[r2SCAN+D3(BJ)-ATM+SOC] HfNb3WC5 (R3m), V substituting for Hf, 1 in 4 (remark: doubtful: it includes the strain energy of another functional's geometry): energy of substitution = 1.70 eV
[PET-OMAD-S (machine-learned potential)] NaCl-type indium phosphide, Ge_P, 1/16 substitution: energy of substitution = 0.57 eV